First-principles data

amorphous InGaZnO4 generated with a cooling rate of 3 K/ps, O atom (bonded to 1 In, 1 Ga and 1 Zn; 3.15 Å from the defect) at interstitial H (charge -1; as H on metal; nearest metals Zn at 1.7 Å, Ga at 1.8 Å, Ga at 3.0 Å, Zn at 3.3 Å and Ga at 3.3 Å) | DFT-r2SCAN (remark: not checked against measurements; a learned potential made the glass; usually not the lowest form at this charge; includes a lasting rearrangement of the glass; without the cell's charged background, about 0.2 eV higher per unit of positive charge; with the core hole its sign may differ) | O 1s XPS binding energy shift (initial-state approximation) referenced to the mean of all O sites in the defect-free film: -0.28 eV | ΔEB(O 1s, initial state) with respect to the same site in the defect-free cell: 0.08 eV